First-principles data

According to r²SCAN, a zirconium-for-niobium substitution in niobium nitride Nb4N3 (space group No. 139) (lowest-energy inequivalent site) (remark: not checked against measurements) has a Zr impurity formation energy, referenced to bulk Zr and bulk Nb of -1.14 eV.
At the RPBE on r2SCAN geometries level, Rh on C's site in Mo2C (space group Pbcn) (remark: not checked against measurements) shows a dissolution energy of Rh with bulk Rh and diamond as reference states of 4.74 eV.
According to optB86b-vdW on r2SCAN geometries, an yttrium-for-silicon substitution in tungsten silicide (space group No. 139) (rich limits from the elemental reference phases or the onset of spontaneous vacancy formation, neglecting secondary compound phases) (remark: not checked against measurements; may not be converged with the cell's size) has an Y impurity formation energy in the W-rich limit, referenced to bulk Y of 2.62 eV and an Y impurity formation energy in the Si-rich limit, referenced to bulk Y of 3.08 eV.
At the RPBE on rescaled r2SCAN geometries level, I bound to the C vacancy in titanium(IV) carbide (space group No. 225) (I neighboring 6 Ti and 12 C, vacancy creation included, reference states: I2(g) for added I, elemental carbon for removed C) (remark: not checked against measurements; the small cell strains the trapped impurity, raising its energy) shows a solution energy without ZPE correction of 6.61 eV and a ZPE-corrected solution energy (ZPE from r2SCAN) of 6.65 eV.
According to optB86b-vdW on r2SCAN geometries, a palladium-for-aluminum substitution in intermetallic Ni2Al3 (space group No. 164) (lowest-energy inequivalent site, rich limits bounded by the elemental phases or spontaneous vacancy formation, competing compounds not considered) (remark: not checked against measurements) has a Pd impurity formation energy in the Ni-rich limit, referenced to bulk Pd of -0.19 eV and a Pd impurity formation energy in the Al-rich limit, referenced to bulk Pd of 0.84 eV.
According to RPBE on r2SCAN geometries, interstitial Bi in Ta4N5 (space group I4/m) (remark: not checked against measurements; it pushes an atom of Ta off its site) has a Bi defect formation energy (reference: elemental bulk Bi) of 7.70 eV.
At the r²SCAN level, a gold-for-titanium substitution in intermetallic RuTi (space group No. 221) (remark: not checked against measurements; may not be converged with the cell's size) shows an Au impurity formation energy, referenced to bulk Au and bulk Ti of 2.46 eV.
At the r²SCAN level, an extra Co atom in organosilicate glass (SiCOH) with CH2 as a quarter of its bridges (charge state q = +1, electron chemical potential at midgap, average over the cells' most stable sites) (remark: not checked against measurements; the glass is a bond-switching model) shows a formation energy in the Co-rich limit (bulk Co reference) of 3.00 eV and an incorporation energy relative to an isolated Co atom of -1.63 eV.
At the optB86b-vdW on r2SCAN geometries level, an interstitial vanadium atom in ruthenium monosilicide (space group No. 221) (remark: not checked against measurements; the lone guest isn't fully relaxed; it pushes an atom of Si off its site) shows a V defect formation energy (reference: elemental bulk V) of 6.34 eV.
At the RPBE on r2SCAN geometries level, a gold-for-silicon substitution in titanium monosilicide (space group No. 62) (rich limits from the elemental reference phases or the onset of spontaneous vacancy formation, neglecting secondary compound phases) (remark: not checked against measurements) shows an Au impurity formation energy in the Ti-rich limit, referenced to bulk Au of -0.05 eV and an Au impurity formation energy in the Si-rich limit, referenced to bulk Au of 1.43 eV.
At the PBEsol on r2SCAN geometries level, a palladium-for-silicon substitution in trimolybdenum silicide (space group No. 223) (remark: not checked against measurements) shows a Pd impurity formation energy, referenced to bulk Pd and bulk Si of 1.53 eV.
At the PBE0-D3(BJ) on r2SCAN+rVV10 geometries level, one CO molecule in a-TiSi2O6 (lowest-energy site in one cell, centered 3.12 Å from the nearest atom of the pristine glass, shortest contact C–Ti 2.44 Å) (remark: not checked against measurements; a learned potential made the glass) shows an E_sol (vs. free gas, < 0 if bound) of -0.50 eV.
According to r²SCAN, a gallium-for-carbon substitution in tungsten monocarbide (space group No. 187) (rich limits from the elemental reference phases or the onset of spontaneous vacancy formation, neglecting secondary compound phases) (remark: not checked against measurements) has a Ga impurity formation energy in the W-rich limit, referenced to bulk Ga of 5.55 eV and a Ga impurity formation energy in the C-rich limit, referenced to bulk Ga of 6.01 eV.
According to PBEsol on r2SCAN geometries, Ir interstitial in a-Al2SiO5 (charge state q = +2, electron chemical potential at midgap, average over the cells' most stable sites) (remark: not checked against measurements; a learned potential made the glass) has a formation energy in the Ir-rich limit (bulk Ir reference) of 5.40 eV and an incorporation energy relative to an isolated Ir atom of -2.98 eV.
At the r²SCAN level, Pt interstitial in a-Ta50C25N25 (inserted into the largest voids, then relaxed, average over sites) (remark: not checked against measurements; a learned potential made the glass; the glass settled further at some sites; an estimate, as the glass settled further at some sites) shows a formation energy in the Pt-rich limit (bulk Pt reference) of 0.28 eV.
According to RPBE on rescaled r2SCAN geometries, an interstitial chlorine atom in titanium monoaluminide (space group No. 123) (ground-state site, Cl next to 1 Al and 4 Ti, Al displaced from lattice positions, reference Cl2(g)) (remark: not checked against measurements; run without spin, though r2SCAN would give the crystal moments) has a solution energy without ZPE correction of 2.30 eV and a ZPE-corrected solution energy (ZPE from r2SCAN) of 2.35 eV.